Simulation summary

## clean (-111) face of HfO2 in the monoclinic phase, surface O atom (bonded to H and 2 Hf; 0.1 Å above the adsorbate-free surface's top heavy atom) beside reacted SiMe3(OH) (split into C3H9OSi (on Hf) and H (on O)), coverage 0.76 per nm²
r²SCAN+rVV10 results
remark: other products may be lower
d(O–H): 0.96 Å
smallest bond length d(O–Hf): 2.15 Å
O-Hf bond length (max): 2.23 Å